DFT results

[DD-r2SCANH with spin-orbit coupling] orthorhombic Zr₂MgO₅ in Cmcm, no. 63: computed band gap = 7.38 eV
[HSE06] rhombohedral ordered AlAs₀.₅P₀.₅ in R3m, no. 160: computed band gap = 2.05 eV
[DD-RSH-CAM with spin-orbit coupling] langasite-type NbAl₃Sr₃Si₂O₁₄: computed band gap = 7.78 eV
[an optimally tuned hybrid with spin-orbit coupling] rhombohedral WIn₆O₁₂ in R3̄, no. 148: computed band gap = 4.07 eV
[r2SCANh] tri-alpha-PbO2-type Ta₂ZnO₆: computed band gap = 4.43 eV [lab value: band gap 4.36 eV]
[HSE06] cubic Sc₂Ge₂O₇ in Fd3̄m, no. 227: computed band gap = 5.60 eV
[HSE06] zircon-type NbBO₄: computed band gap = 4.28 eV
[an optimally tuned hybrid with spin-orbit coupling] hexagonal Y₂O₂S in P3̄m1, no. 164: computed band gap = 4.92 eV [lab value: band gap 4.7 eV]